Compound & Theory & Remark & Result \\
\hline
Zr$_{0.94}$Sc$_{0.06}$O$_{1.97}$ glass & r2SCAN+rVV10 & a learned potential made the glass; this method failed its lab check; its conductivities tend to be low & Allen–Feldman thermal conductivity κ$_{AF}$ at T = 600 K 1.23 W m⁻¹ K⁻¹ \\
Hf$_{0.51}$Ti$_{0.35}$Zr$_{0.14}$O$_2$ glass & r2SCAN+rVV10 & a learned potential made the glass; this method failed its lab check; its conductivities tend to be low & Allen–Feldman thermal conductivity κ$_{AF}$ at T = 600 K 1.08 W m⁻¹ K⁻¹ \\
Al$_{0.6}$Hf$_{0.4}$O$_{1.7}$ glass & r2SCAN+rVV10 & a learned potential made the glass; this method failed its lab check; its conductivities tend to be low & Allen–Feldman thermal conductivity κ$_{AF}$ at T = 100 K 0.382 W m⁻¹ K⁻¹; Allen–Feldman thermal conductivity κ$_{AF}$ at T = 150 K 0.586 W m⁻¹ K⁻¹; Allen–Feldman thermal conductivity κ$_{AF}$ at T = 200 K 0.751 W m⁻¹ K⁻¹; Allen–Feldman thermal conductivity κ$_{AF}$ at T = 250 K 0.877 W m⁻¹ K⁻¹; Allen–Feldman thermal conductivity κ$_{AF}$ at T = 400 K 1.09 W m⁻¹ K⁻¹; Allen–Feldman thermal conductivity κ$_{AF}$ at T = 500 K 1.16 W m⁻¹ K⁻¹ \\
Sb–Te glass (50 at.% Sb and 50 at.% Te) & r2SCAN+rVV10 & a learned potential made the glass; this method failed its lab check; its conductivities tend to be low & Allen–Feldman thermal conductivity κ$_{AF}$ at T = 600 K 0.165 W m⁻¹ K⁻¹ \\
Ge$_{0.31}$As$_{0.28}$Se$_{0.41}$ glass & r2SCAN+rVV10 & a learned potential made the glass; this method failed its lab check; its conductivities tend to be low & Allen–Feldman thermal conductivity κ$_{AF}$ at T = 600 K 0.176 W m⁻¹ K⁻¹ \\
Hf$_{0.55}$Mg$_{0.4}$La$_{0.05}$O$_{1.58}$ glass & r2SCAN+rVV10 & a learned potential made the glass; this method failed its lab check; its conductivities tend to be low & Allen–Feldman thermal conductivity κ$_{AF}$ at T = 100 K 0.395 W m⁻¹ K⁻¹; Allen–Feldman thermal conductivity κ$_{AF}$ at T = 150 K 0.561 W m⁻¹ K⁻¹; Allen–Feldman thermal conductivity κ$_{AF}$ at T = 200 K 0.686 W m⁻¹ K⁻¹; Allen–Feldman thermal conductivity κ$_{AF}$ at T = 250 K 0.775 W m⁻¹ K⁻¹; Allen–Feldman thermal conductivity κ$_{AF}$ at T = 400 K 0.915 W m⁻¹ K⁻¹; Allen–Feldman thermal conductivity κ$_{AF}$ at T = 500 K 0.957 W m⁻¹ K⁻¹ \\
Hf$_{0.59}$Si$_{0.23}$Y$_{0.18}$O$_{1.91}$ glass & r2SCAN+rVV10 & a learned potential made the glass; this method failed its lab check; its conductivities tend to be low & Allen–Feldman thermal conductivity κ$_{AF}$ at T = 100 K 0.365 W m⁻¹ K⁻¹; Allen–Feldman thermal conductivity κ$_{AF}$ at T = 150 K 0.501 W m⁻¹ K⁻¹; Allen–Feldman thermal conductivity κ$_{AF}$ at T = 200 K 0.601 W m⁻¹ K⁻¹; Allen–Feldman thermal conductivity κ$_{AF}$ at T = 250 K 0.674 W m⁻¹ K⁻¹; Allen–Feldman thermal conductivity κ$_{AF}$ at T = 400 K 0.794 W m⁻¹ K⁻¹; Allen–Feldman thermal conductivity κ$_{AF}$ at T = 500 K 0.832 W m⁻¹ K⁻¹ \\
Zn$_{0.67}$Ge$_{0.25}$Ga$_{0.08}$O$_{1.29}$ glass & r2SCAN+rVV10 & a learned potential made the glass; this method failed its lab check; its conductivities tend to be low & Allen–Feldman thermal conductivity κ$_{AF}$ at T = 600 K 0.779 W m⁻¹ K⁻¹ \\